DFT results

Within r2SCAN+rVV10, Na4SrSi2Te6 in C2 is found to have an electron DOS effective mass of 0.83 m_0, an effective density of states in the conduction band at room temperature of 1.9e+19 per cm³, an energy offset of the second conduction band from the first of 0.15 eV, a hole effective mass m_h* of 1.9 m_0, a hole density-of-states effective mass of 2.8 m_0 and a N_v at room temperature of 1.2e+20 per cm³.
Cu2RuO5 in P4mm, #99 was studied in r2SCAN+rVV10, where its electron DOS effective mass equals 2.3 m_0, its effective density of states in the conduction band at room temperature equals 8.8e+19 per cm³, its separation between the lowest conduction band and the next one of the same spin equals 1.07 eV, its hole effective mass m_h* equals 0.53 m_0, its hole density-of-states effective mass equals 2.1 m_0 and its N_v at room temperature equals 7.7e+19 per cm³.
Within r2SCAN meta-GGA, Na3Ac2(BO3)3 in Amm2, #38 is found to have an electron DOS effective mass of 0.53 m_0, an effective density of states in the conduction band at room temperature of 9.6e+18 per cm³, an energy offset of the second conduction band from the first of 2.44 eV, a hole effective mass m_h* of 5.2 m_0, a hole density-of-states effective mass of 6.2 m_0 and a N_v at room temperature of 3.9e+20 per cm³.
La3ONSe2 in C2/m was studied in r2SCAN meta-GGA, where its electron DOS effective mass equals 1.1 m_0, its effective density of states in the conduction band at room temperature equals 2.9e+19 per cm³, its energy offset of the second conduction band from the first equals 0.29 eV, its hole effective mass m_h* equals 2.2 m_0, its hole density-of-states effective mass equals 3.3 m_0 and its N_v at room temperature equals 1.5e+20 per cm³.
Within r2SCAN+U, Ba2YWO6 in C2/m is found to have an electron DOS effective mass of 1.9 m_0, an effective density of states in the conduction band at room temperature of 6.3e+19 per cm³, a separation between the lowest conduction band and the next one of the same spin of 0.11 eV, a hole effective mass m_h* of 4.2 m_0, a hole density-of-states effective mass of 7.1 m_0 and a N_v at room temperature of 4.7e+20 per cm³.
Within r2SCAN meta-GGA, CsRb2TiF7 in P4/mbm, #127 is found to have an electron DOS effective mass of 38 m_0, an effective density of states in the conduction band at room temperature of 6e+21 per cm³, an energy offset of the second conduction band from the first of 0.00 eV, a hole effective mass m_h* of 2.4 m_0, a hole density-of-states effective mass of 11 m_0 and a N_v at room temperature of 9.2e+20 per cm³.
Within r2SCAN+rVV10, RbPbRhCl6 in P312 is found to have an electron DOS effective mass of 9.3 m_0, an effective density of states in the conduction band at room temperature of 7.1e+20 per cm³, an energy offset of the second conduction band from the first of 0.07 eV, a hole effective mass m_h* of 5.0 m_0, a hole density-of-states effective mass of 4.5 m_0 and a N_v at room temperature of 2.4e+20 per cm³.
Li4VCl6F in R3m, #160 was studied in r2SCAN+U, where its electron DOS effective mass equals 3.6 m_0, its effective density of states in the conduction band at room temperature equals 1.7e+20 per cm³, its separation between the lowest conduction band and the next one of the same spin equals 1.42 eV, its energy distance to the bottom of the conduction band of opposite spin equals 1.21 eV, its hole effective mass m_h* equals 5.0 m_0 and its hole density-of-states effective mass equals 5.3 m_0.
Li3Ce2YSe6 in C2/m, #12 was studied in r2SCAN meta-GGA, where its electron DOS effective mass equals 1.7 m_0, its effective density of states in the conduction band at room temperature equals 5.5e+19 per cm³, its separation between the lowest conduction band and the next one of the same spin equals 0.07 eV, its hole density-of-states effective mass equals 36 m_0, its N_v at room temperature equals 5.4e+21 per cm³ and its spacing between the uppermost valence band and the next one of like spin equals 1.32 eV.
YbRhF6 in Fm-3m, #225 was studied in r2SCAN meta-GGA, where its electron DOS effective mass equals 22 m_0, its effective density of states in the conduction band at room temperature equals 2.7e+21 per cm³, its separation between the lowest conduction band and the next one of the same spin equals 2.19 eV, its energy distance to the bottom of the conduction band of opposite spin equals 2.22 eV, its hole effective mass m_h* equals 10 m_0 and its hole density-of-states effective mass equals 21 m_0.
Li2TaNbRu2Si2 in P-4m2, #115 was studied in r2SCAN meta-GGA, where its electron DOS effective mass equals 0.36 m_0, its effective density of states in the conduction band at room temperature equals 5.3e+18 per cm³, its energy offset of the second conduction band from the first equals 0.11 eV, its hole effective mass m_h* equals 0.65 m_0, its hole density-of-states effective mass equals 1.4 m_0 and its N_v at room temperature equals 4.3e+19 per cm³.
Al2VO(BO3)2 in R32, #155 was studied in r2SCAN+U, where its electron DOS effective mass equals 0.54 m_0, its effective density of states in the conduction band at room temperature equals 1e+19 per cm³, its separation between the lowest conduction band and the next one of the same spin equals 0.37 eV, its hole effective mass m_h* equals 12 m_0, its hole density-of-states effective mass equals 14 m_0 and its N_v at room temperature equals 1.4e+21 per cm³.
MgScRhO4 in Imma, #74 was studied in r2SCAN meta-GGA, where its electron DOS effective mass equals 0.69 m_0, its effective density of states in the conduction band at room temperature equals 1.4e+19 per cm³, its energy offset of the second conduction band from the first equals 0.53 eV, its hole effective mass m_h* equals 1.9 m_0, its hole density-of-states effective mass equals 1.8 m_0 and its N_v at room temperature equals 6.3e+19 per cm³.
Within r2SCAN+rVV10, C12H9BrClN3O4 in P-1, #2 is found to have an electron DOS effective mass of 15 m_0, an effective density of states in the conduction band at room temperature of 1.5e+21 per cm³, an energy offset of the second conduction band from the first of 0.14 eV, a hole effective mass m_h* of 49 m_0, a hole density-of-states effective mass of 19 m_0 and a N_v at room temperature of 2.1e+21 per cm³.
Within r2SCAN+rVV10, BaAl4Se7 in Pc, #7 is found to have an electron DOS effective mass of 0.57 m_0, an effective density of states in the conduction band at room temperature of 1.1e+19 per cm³, an energy offset of the second conduction band from the first of 0.09 eV, a hole effective mass m_h* of 2.3 m_0, a hole density-of-states effective mass of 2.4 m_0 and a N_v at room temperature of 9.1e+19 per cm³.
InCr5S8 in C2/m, #12 was studied in r2SCAN meta-GGA, where its electron DOS effective mass equals 3.6 m_0, its effective density of states in the conduction band at room temperature equals 1.7e+20 per cm³, its separation between the lowest conduction band and the next one of the same spin equals 0.00 eV, its hole effective mass m_h* equals 2.0 m_0, its hole density-of-states effective mass equals 2.7 m_0 and its N_v at room temperature equals 1.1e+20 per cm³.